Calculated properties

ordered Hf₀.₇₅Zr₀.₂₅Se₂ (P-42m, #111) by SevenNet-l3i5 (machine-learned potential) (remark: without LO-TO splitting) -> highest Γ-point phonon frequency 222 cm^-1
Pb₆S₃SeTe₂ (C2/m, #12) by PBE (remark: without LO-TO splitting) -> highest Γ-point phonon frequency 178 cm^-1
PdSSe (P2₁/c, #14) by r2SCAN+rVV10 (remark: without LO-TO splitting) -> highest Γ-point phonon frequency 445 cm^-1
CdCl2 (R-3m), +3% shear strain between [0001] and [1-100] by MACE-MPA-0+D3(BJ) (machine-learned potential) (remark: without LO-TO splitting) -> highest Γ-point phonon frequency 230 cm^-1